{"compound": "CoNiAl6", "space_group": "R3m", "method": "DFT-PBEsol", "density of states within about 0.4 eV of the Fermi energy [states/eV per atom]": 0.665, "spin polarization near EF [%]": -28.66, "max. atomic spin moment ms [μ_B]": 1.186}
{"compound": "ordered MgSe0.5Te0.5", "space_group": "P3m1, trigonal", "method": "PET-MAD-S 1.6 (machine-learned potential)", "C44 [GPa]": 10.16, "Poisson's ratio (Voigt–Reuss–Hill average)": 0.355, "polycrystalline P-wave velocity [km/s]": 4.044, "transverse acoustic velocity vT in polycrystalline form [km/s]": 1.918, "Debye temperature derived from elastic moduli [K]": 207.0}
{"compound": "ordered Al0.75In0.25S", "space_group": "Pm, monoclinic", "method": "r²SCAN50", "computed E_gap [eV]": 4.75}
{"compound": "GaAl4P2Sb3", "space_group": "Cm", "method": "DFT-PBEsol", "computed E_gap [eV]": 0.74}
{"compound": "SnGa4Pd3Ba2", "space_group": "C222, orthorhombic", "system": "neutral vacancy on the Pd sublattice (5-fold site), 30-atom supercell, referenced to the pure elements", "method": "vdW-DF2", "remark": "doubtful: it includes the strain energy of another functional's geometry", "formation enthalpy [eV]": 1.27}
{"compound": "MoVC(11-20) surface", "space_group": "P3m1, trigonal", "system": "7.4 Å thick", "method": "DFT (LDA)", "work function φ [eV]": 4.21}
{"compound": "Zn2Mg2Ca3", "system": "thin film exposing the (100) face, roughly 11 angstroms thick, using the ordered phase's crystallographic axes, outermost magnesium atoms replaced by cadmium", "method": "HISS", "density of states within about 0.2 eV of the Fermi energy [states/eV per atom]": 0.604}
{"compound": "Pb3Co11Si2", "space_group": "P4/mmm, tetragonal", "method": "DFT-PBEsol", "density [g/cm³]": 10.99, "mean nearest-neighbour distance [Å]": 2.413, "lattice parameter a [Å]": 6.085, "lattice constant c [Å]": 5.412, "average distance d_avg from Si to the 8 nearest atoms [Å]": 2.328, "average distance d_avg from Pb to the 8 nearest atoms [Å]": 2.634}
{"compound": "Sn3HfS3Se5", "space_group": "P3m1, trigonal", "system": "substitutional Bi on the Sn site (site 1 of 3), substituted fraction x = 1/9", "method": "HSE06+D3(BJ)", "remark": "doubtful", "computed largest Eg near the Fermi energy [eV]": 0.762}
{"compound": "InAlPt5Pd", "space_group": "Immm, orthorhombic", "method": "SevenNet-0 (machine-learned potential)", "ΔEf [eV/atom]": -0.54}
{"compound": "platinum silicide(101) surface", "space_group": "I4/mcm, tetragonal", "system": "8.0 Å thick", "method": "r²SCAN+SOC", "work function φ [eV]": 4.71, "observed": "PtSi (Pnma): work function = 5.4 eV (approximate mid-value of reported values)"}
{"compound": "ZrHfS2Se2", "system": "substitutional Te on the S site (next to 2 Hf and 1 Zr) in a sheet, substituted fraction x = 1/12", "method": "DFT-r2SCAN", "lattice parameter a [Å]": 3.749, "lattice parameter b [Å]": 12.96, "distance between the outermost atomic planes [Å]": 3.547, "⟨dNN⟩ (dopant site, 3-fold coordination) [Å]": 2.908, "relative variation of the area per atom [%]": 0.715}
{"compound": "Sb3AsSe6", "space_group": "P2_1/m, monoclinic", "method": "vdW-DF2", "remark": "doubtful: it includes the strain energy of another functional's geometry", "ΔEf [eV/atom]": -0.08}
{"compound": "Zn5Pt6Zr(010) surface", "space_group": "Cmmm, orthorhombic", "system": "18.0 Å thick", "method": "r²SCAN+SOC", "remark": "doubtful: it includes the strain energy of another functional's geometry", "E_surf [J/m2]": 1.81}
{"compound": "TaNa2CsSe2S2", "space_group": "Fmm2, orthorhombic", "method": "MACE-MPA-0 (machine-learned potential)", "bulk modulus [GPa]": 16}
{"compound": "SnIrLa", "space_group": "P31m, trigonal", "system": "substitutional In on the Sn site, substituted fraction x = 1/9", "method": "DFT-r2SCAN", "substitutional energy [eV]": 0.35}